Computed values

Formula	System	Method	Remark	Result
amorphous 5:1:6 indium-gallium-zinc oxide	O atom (bonded to 4 In; 2.47 Å from the defect) at interstitial H (charge +1; as a hydroxyl; nearest metals In at 2.4 Å, Zn at 2.5 Å, In at 2.6 Å, In at 2.7 Å and In at 3.0 Å)	r2SCAN	such values missed their lab check; a learned potential made the glass	nuclear quadrupole coupling constant C_Q of ¹⁷O 2.82 MHz; EFG tensor asymmetry 0.29
amorphous In-Ga oxide (In:Ga = 2:1)	O atom (bonded to 3 In; 3.87 Å from the defect) at an O vacancy (charge +2; the missing O was bonded to 2 In and 1 Ga; nearest metals Ga at 2.6 Å, In at 2.6 Å, In at 2.8 Å, In at 3.2 Å and In at 3.4 Å)	LAK on r2SCAN geometries	such values missed their lab check; a learned potential made the glass; includes a lasting rearrangement of the glass	nuclear quadrupole coupling constant C_Q of ¹⁷O 5.76 MHz